Calculated properties

The arsenic–beryllium complex (As(Ga)–Be(Ga)) in GaAs (charge +1, atom: Be with 4 As at 2.27 to 2.34 Å, part of the defect) was studied in r²SCAN ΔSCF (remark: such values missed their lab check, which had only other elements; one k-point can split like atoms by about 0.3 eV; less sure, as charge may have moved towards the hole), where its Be 1s core-level binding energy shift relative to substitutional Be on the Ga site in charge state -1 equals 0.53 eV.